formula; system; method; remark; segregation energy at the most stable site, relative to the most stable site in bulk Cu (negative = bound) [eV]
magnesium at the Σ5 [001](210) symmetrical tilt grain boundary in fcc copper; 1.17 at/nm² of solute; r2SCAN meta-GGA; this method missed its lab check; -0.58